Computed values

- calcium tungstate in I4_1/a: r2SCAN meta-GGA calculated energy gap 4.5 eV
- ordered Mg0.25Cd0.75Te in Pmm2, +3.6% [001]/[010] shear strain: rev-vdW-DF2 calculated energy gap 0.9 eV
- Zr2WN3 in Immm: HSE06 hybrid DFT calculated energy gap 0.0 eV
- GaBAs2 in P-4m2, pressure: 6 GPa: AM05 calculated energy gap 0.2 eV
- coesite (SiO2) in C2/c, -1.2% biaxial strain in the (100) plane: DD-r2SCANH calculated energy gap 10.3 eV [lab value: unstrained SiO2 (phase not stated): band gap = 9.0 eV (300 K)]
- Ba2NH in P-3m1: evGW0@PBEsol calculated energy gap 2.5 eV
- ordered In0.25Al0.75N in Amm2, +1.5% equibiaxial strain in (001): PBEsol+D3(BJ) calculated energy gap 1.9 eV
- RbMoSeO6 in P312, with the lattice vectors of RbMoTeO6: HSE06 hybrid DFT (remark: doubtful: a missing or small moment may come from starting with too little spin, or none) calculated energy gap 0.0 eV
- HgZn8 in I4/mmm: HSE06 hybrid DFT calculated energy gap 0.0 eV
- B2AsSb in P-4m2: HSE06 hybrid DFT calculated energy gap 1.4 eV
- WMnAl in I4mm: HISS calculated energy gap 0.0 eV
- Pd2Co3In3 in P-62m: PBEsol+SOC calculated energy gap 0.0 eV
- GaAlBP3 in Imm2: HSE06 hybrid DFT calculated energy gap 1.6 eV
- Ti3PtSe8 in P-3m1: r2SCAN+D3(BJ) calculated energy gap 0.0 eV
- Pb2Ge2SeTe3 in R-3m: r2SCAN+rVV10 calculated energy gap 0.4 eV
- Mg5TeSe4 in Immm: HSEsol calculated energy gap 1.6 eV